First-principles data

| formula | symmetry | theory | result |
|---|---|---|---|
| CrWO₄ | Cmmm | r²SCAN+U | nearest-neighbour W–O distance 1.91 Å; nearest-neighbour Cr–O distance 1.97 Å |
| Rb₂TiF₈ | C2/m | r2SCAN meta-GGA | nearest-neighbour F–F distance 1.41 Å; nearest-neighbour Ti–F distance 1.86 Å; nearest-neighbour Rb–F distance 2.77 Å |
| BeSnSb₂ | I4̄2d | r²SCAN+rVV10 | nearest-neighbour Be–Sb distance 2.46 Å; nearest-neighbour Sn–Sb distance 2.82 Å |
| Ti₆TaIn₅ | Cmmm | r2SCAN meta-GGA | nearest-neighbour Ti–Ta distance 2.90 Å; nearest-neighbour Ti–In distance 2.91 Å; nearest-neighbour In–In distance 2.99 Å |